Simulation summary

crystal	symmetry	system	theory	remark	result
tetragonal LaFe2Sn2	I4/mmm, #139	-	r²SCAN	-	net magnetic moment μ 1.1 μ_B/atom
NiSiGe	P4/mmm	2 + 2 superlattice	HSE	-	calculated band-gap energy 0.0 eV
ScAgCdP2	P3m1	-	GGA-PBEsol	-	atomic volume 19 Å3/atom
Ru2Co2Cu2AlGa	P4mm	1 + 1 superlattice	PET-OMat-S (machine-learned potential)	-	atomic volume 13 Å3/atom
orthorhombic MoWRhCo	Pmmm, #47	1 + 1 superlattice	r²SCAN+rVV10	-	formation energy 0.0 eV/atom
AgPtCu2	P2/m	1 + 1 superlattice	rSCAN	-	DOS within ~0.4 eV of E_F 0.340 states/eV per atom
tetragonal ordered Mg0.5Zn0.5O	P4/mmm, #123	3 + 3 superlattice	GGA-PBEsol	-	Voigt–Reuss–Hill shear modulus 93.65 GPa; VRH Young's modulus 238.1 GPa; Poisson's ratio (Hill) 0.271; polycrystalline longitudinal sound velocity 7.506 km s⁻¹; v_t (polycrystal) 4.206 km s⁻¹; Θ_D (elastic) 657.1 K
trigonal Mo3MnInSnC2	P3m1, #156	2 + 2 superlattice	GGA-PBEsol	doubtful	DOS within ~0.4 eV of E_F 0.654 states/eV per atom